Simulation summary

We ran HSE06 on a Ca–Ti defect pair (Ca_Al–Ti_Al) in AlN (aluminum nitride) (charge +1, spin 1/2, about C1 symmetry, nucleus: Al with 4 N at 1.86 to 1.94 Å, 1.94 Å from the atom with the most spin) (remark: the isotropic part lacks core polarization) and found that its principal ²⁷Al hyperfine value (smallest in size) is -19.3 MHz, its principal ²⁷Al hyperfine value (middle in size) is -21.6 MHz and its principal ²⁷Al hyperfine value (largest in size) is -22.5 MHz. We ran HSE06 on a Si–Si defect pair (Si_Al–Si_Al) in theta-alumina (charge +1, spin 1/2, on the Al site with 4 O at a mean 1.77 Å and the Al site with 4 O at a mean 1.77 Å, about Cs symmetry, nucleus: Al with 6 O at 1.85 to 1.99 Å, 3.28 Å from the atom with the most spin, mean of 2 alike) (remark: this charge is never the stable one; the isotropic part lacks core polarization) and found that its principal ²⁷Al hyperfine value (smallest in size) is 28.1 MHz, its principal ²⁷Al hyperfine value (middle in size) is 28.1 MHz and its principal ²⁷Al hyperfine value (largest in size) is 33.1 MHz.